First-principles data

## β-Si3N4(10-10) with 4.5 NH2 and 4.5 NH per nm², after replacing 4.5 NH2 per nm² by F, 1.32 nm² cell
r2SCAN+rVV10 results
⟨q_Bader⟩, added F, CN_Si = 1: -0.87 e
⟨d(F–Si)⟩ for added F bonded to 1 Si: 1.587 Å

## initially clean Au(100) after adsorption of 11.9 S atoms per nm², 1.34 nm² cell
r2SCAN+rVV10 results
remark: a rebuilt layer, which a real surface needn't reach
⟨q_Bader⟩, added S, CN_Au = 3: -0.32 e
⟨d(S–Au)⟩ for added S bonded to 3 Au: 2.313 Å

## initially bare rutile SnO2(110), after replacing 4.7 O per nm² by S, 1.29 nm² cell
r2SCAN+rVV10 results
remark: sensitive to the slab's thickness
⟨q_Bader⟩, added S, CN_Sn = 3: -0.86 e
⟨d(S–Sn)⟩ for added S bonded to 3 Sn: 2.568 Å

## 7.5 HCl nm⁻² on initially bare hexagonal La2O3(0001), 1.20 nm² cell
r2SCAN+rVV10 results
remark: a rebuilt layer, which a real surface needn't reach
⟨q_Bader⟩, added Cl, CN_La = 3: -0.77 e
⟨d(Cl–La)⟩ for added Cl bonded to 3 La: 3.022 Å

## reconstructed clean C54-TiSi2(001) after adsorption of 0.6 S per nm², 1.57 nm² cell
r2SCAN+rVV10 results
remark: a rebuilt layer, which a real surface needn't reach
mean Bader charge of added S bonded to 2 Si and 1 Ti: -1.25 e
⟨d_S–Ti⟩ for added S with 2 Si and 1 Ti neighbors: 2.467 Å
⟨d_S–Si⟩ for added S with 2 Si and 1 Ti neighbors: 2.293 Å

## initially bare Al(110), after adsorbing 6.7 I per nm², 0.90 nm² cell
r2SCAN+rVV10 results
⟨q_Bader⟩, added I, CN_Al = 2: -0.72 e
⟨d(I–Al)⟩ for added I bonded to 2 Al: 2.731 Å

## (11-20) face of 4H-SiC, initially bare, after uptake of 1.9 Cl per square nanometre, 1.07 nm² cell
r2SCAN+rVV10 results
⟨q_Bader⟩, added Cl, CN_Si = 1: -0.79 e
⟨d(Cl–Si)⟩ for added Cl bonded to 1 Si: 2.062 Å

## initially bare Rh(100), after adsorbing 13.9 Cl per nm², 1.15 nm² cell
r2SCAN+rVV10 results
remark: a rebuilt layer, which a real surface needn't reach; its electronic state is in doubt; r2SCAN+rVV10's magnetism here may be an artefact
⟨q_Bader⟩, added Cl, CN_Rh = 2: -0.35 e
⟨d(Cl–Rh)⟩ for added Cl bonded to 2 Rh: 2.360 Å

## ZrN(100), initially unterminated, after 2.4 N/nm² were exchanged for 3 Cl each, 0.84 nm² cell
r2SCAN+rVV10 results
⟨q_Bader⟩, added Cl, CN_Zr = 4: -0.78 e
⟨d(Cl–Zr)⟩ for added Cl bonded to 4 Zr: 2.839 Å

## initially pristine α-Al2O3(1-102) with HF adsorbed at 1.6 nm⁻², 1.22 nm² cell
r2SCAN+rVV10 results
⟨q_Bader⟩, added H, CN_O = 1: 0.65 e
⟨d(H–O)⟩ for added H bonded to 1 O: 0.986 Å

## Ge(110):H (1 ML H on the top Ge atoms) after adsorption of 0.7 O per nm², 1.36 nm² cell
r2SCAN+rVV10 results
mean Bader charge of added O bonded to 1 Ge and 1 H: -1.19 e
⟨d_O–Ge⟩ for added O with 1 Ge and 1 H neighbors: 1.804 Å
⟨d_O–H⟩ for added O with 1 Ge and 1 H neighbors: 0.964 Å

## fluorinated anatase TiO2(001) with 4.7 terminal F per nm², after adsorption of 6.2 HF per nm², 1.28 nm² cell
r2SCAN+rVV10 results
remark: a rebuilt layer, which a real surface needn't reach
⟨q_Bader⟩, added F, CN_Ti = 2: -0.73 e
⟨d(F–Ti)⟩ for added F bonded to 2 Ti: 1.955 Å

## InP (110) surface, bare before adsorption, with 4.1 × 10¹⁴ I atoms/cm² adsorbed, 1.47 nm² cell
r2SCAN+rVV10 results
remark: a rebuilt layer, which a real surface needn't reach
⟨q_Bader⟩, added I, CN_In = 1: -0.45 e
⟨d(I–In)⟩ for added I bonded to 1 In: 2.760 Å